Calculated properties

| Crystal | Space group | Case | Theory | Result |
|---|---|---|---|---|
| Sn2PbSi5 | #6 | - | DFT-PBE | density 4.583 g/cm³; mean distance to the nearest neighbour 2.510 Å; lattice constant a 7.306 Å; lattice constant b 4.206 Å; lattice constant c 7.327 Å; β of the conventional cell 109.7 ° |
| YScAlN3 | P3m1 | (11-20) surface, 7.9 Å film | DFT (LDA) | ionization potential 3.43 eV |
| ordered Cs0.5K0.5Br(11-20) surface | #166 | d_slab = 5.0 Å | PBE+D3(BJ) | ionization potential 5.65 eV |
| hcp Sc | - | Li substitutional, 1-in-36 replacement | MACE-MPA-0 (machine-learned potential) | substitution energy 0.75 eV |
| B27 TiSi(001) surface | - | d_slab = 7.5 Å | DFT-PBE | density of states within about 0.2 eV of the Fermi level 1.077 states/eV per atom |
| ordered W0.5Mo0.5O2 | #8 | - | PET-MAD-S 1.6+D3(BJ) (machine-learned potential) | shear modulus (Hill average) 71.46 GPa; Young's modulus (Hill average) 176.8 GPa; Poisson's ratio (Hill average) 0.237 |
| ordered PtSSe0.5Te0.5 | #156 | neutral interstitial Pt, 24-atom host supercell | rev-vdW-DF2 | largest shift of a host atom 0.283 Å |
| NbMo2S6 | #8 | - | PBE+D3(BJ) | energy of formation -1.08 eV per atom |